Computed values

Calculations on Tc2Ru3C (P-6m2) with r²SCAN yield a mean atomic volume of 12.4 Å3/atom.
Calculations on ordered YGa<sub>0.5</sub>Al<sub>2.5</sub> (P4/mmm) with GGA-PBEsol yield a computed electronic band gap of 0.00 eV.
With r2SCAN+rVV10, we obtain for NdSbSe (Pnma) a lowest optical phonon frequency at Γ of 53 cm⁻¹ and a highest phonon frequency at Γ with the non-analytical term correction of 201 cm⁻¹.
Calculations on marcasite-type ruthenium ditelluride (Pnnm) (temperature: 300) with derived from AMSET without the carriers' screening of phonons (r2SCAN's bands fitted to HSE06's, with spin-orbit coupling), and from the phonons' Boltzmann equation (r2SCAN) yield an n-type zT_max at 600 K with κ<sub>lat</sub> extrapolated from 300 K of 0.25.
With HSE, we obtain for MgSi<sub>2</sub>P<sub>2</sub>Cl<sub>2</sub> (R-3m) a computed electronic band gap of 1.60 eV.
With r2SCAN+rVV10, we obtain for the (102) face of PrNa<sub>2</sub>AsSeS<sub>3</sub> (P2<sub>1</sub>) a surface formation energy of 0.45 J/m^2.
Calculations on Te<sub>3</sub>Se<sub>3</sub> (Cm) with r2SCAN+rVV10 yield a ΔE<sub>f</sub> of 0.12 eV/atom.
Calculations on RbTaS2 (P63/mmc, hexagonal) with r²SCAN yield a ΔE<sub>f</sub> of -1.27 eV/atom.
Calculations on the (111) surface of Ti2Nb6B (Cmcm) with GGA-PBEsol yield a surface formation energy of 2.30 J/m^2.
With r²SCAN, we obtain for Sr<sub>2</sub>NaC<sub>6</sub>S<sub>2</sub> (P3m1) a mean atomic volume of 16.6 Å3/atom.
Calculations on Al<sub>2</sub>Ba<sub>3</sub>Sb<sub>4</sub> (Pnnm) with r²SCAN yield a ΔE<sub>f</sub> of -0.92 eV/atom.
With r²SCAN, we obtain for Ru<sub>4</sub>TiSc<sub>3</sub> (Im-3m) a net spin moment of 0.00 μB per atom.
Calculations on TaSb<sub>3</sub>O<sub>8</sub> (P-1) (gap: G0W0) with the Bethe-Salpeter equation (on r2SCAN's bands) yield a lowest singlet exciton binding energy from the Bethe–Salpeter equation of 0.248 eV, an energy of the first bright exciton relative to the lowest singlet exciton of 0.000 meV, a splitting between the lowest singlet and the first non-dark singlet of 0.000 meV, a total oscillator strength of the first bright excitonic transition of 0.34 per nm³, a polarization-maximized oscillator strength of the lowest bright excitonic transition of 1.0 per nm³ and a singlet–triplet exchange splitting of the lowest exciton of 46.2 meV.
Calculations on BiAsO<sub>3</sub> (Pna2<sub>1</sub>) with r2SCAN+D4 yield an energy relative to competing phases of 21 meV per atom.
Calculations on Ba2CdTaO6 (Fm-3m) with r²SCAN yield a bulk modulus B of 121 GPa.
With r²SCAN, we obtain for NiPb<sub>4</sub>S<sub>4</sub> (P-43m) a shear modulus G of 11 GPa and a Young modulus of 31 GPa.